Calculated properties

compound	symmetry	system	theory	surface energy per unit area [J/m^2]	measured
monoclinic CuGa2Y2	C2/m, #12	(100) slab, terminated by Ga (out of YGa), with Y (out of YGa) and Ga beneath	r²SCAN	1.5	-
Sr4Ru3O10	Cmce	(100) surface, ending in O over Sr	r²SCAN	0.7	-
orthorhombic BaLa2S4	Pnma, #62	(001) slab, S-terminated, with S and Ba beneath	r2SCAN+rVV10	0.7	-
orthorhombic CuMnO4V	Cmcm, #63	(111) slab, terminated by half a plane of Mn, with O beneath	r2SCAN+U	0.7	-
orthorhombic LaPtSn3	Cmmm, #65	(010) slab, terminated by 2 Sn, with Pt beneath	r²SCAN	1.1	-
tetragonal AlRu2Sc	P4/mmm, #123	(001) slab, terminated by half a plane of Ru, with ScAl beneath	r²SCAN	2.3	-
hcp Ni	P63/mmc	(10-10) surface, ending in Ni over Ni	r²SCAN	2.2	Ni (Fm-3m): mean surface energy 1.9 J/m²
trigonal CoO6SnTe	P-31c, #163	(10-12) slab, terminated by 2 O, with O beneath	r2SCAN+U	1.1	-
monoclinic Se6Sr5Y	C2/m, #12	(010) slab, terminated by 2 Sr, with 2 Se beneath	r2SCAN+rVV10	0.9	-
NiAl3	Pnma	(100) surface, ending in Al over Ni	r²SCAN	1.4	-
TiGeVO6	P42nm	(100) surface, ending in 3 O over TiGeV	r2SCAN+U	1.1	-
orthorhombic Ag2GeTe3	Cmc2_1, #36	(100) slab, AgTe-terminated, with GeTe beneath	r2SCAN+rVV10	0.3	-
tetragonal ClPrTe	P4/nmm, #129	(001) slab, Te-terminated, with Pr beneath	r2SCAN+rVV10	0.6	-
orthorhombic Ge3NaP3	Pmc2_1, #26	(110) slab, P-terminated, with Na beneath	r²SCAN	0.8	-
SrCoGa4	Pmma	(101) surface, ending in half a plane of Ga over Sr	r²SCAN	1.1	-
monoclinic InSTe	P2_1/c, #14	(110) slab, Te-terminated, with 2 S beneath	r2SCAN+rVV10	0.3	-
orthorhombic O2Te	Ima2, #46	(110) slab, O-terminated, with Te beneath	r²SCAN	0.4	-
orthorhombic Ga2Ta	Cmcm, #63	(001) slab, terminated by half a plane of Ga2Ta, with Ga2Ta beneath	r²SCAN	1.9	-
orthorhombic Al2LaPd	Cmcm, #63	(010) slab, La-terminated, with 2 Al beneath	r²SCAN	1.0	-
rhombohedral Ni4Ti3Zn	R-3m, #166	(10-11) slab, terminated by half a plane of Zn, with Ni beneath	r²SCAN	2.2	-
Fe5Ga3	Cmmm	(221) surface, ending in Fe5Ga3 over Fe5Ga3	r²SCAN	1.5	-
MoNiP2	P63/mmc	(10-14) surface, ending in P over P and Mo2Ni2	r²SCAN	1.6	-
SrAs	P-62m	(10-10) surface, ending in Sr over 2 As, Sr and Sr2As2	r2SCAN+rVV10	1.0	-
CuRhSnS4	Imma	(011) surface, ending in half a plane of Sn over Cu	r²SCAN	0.6	-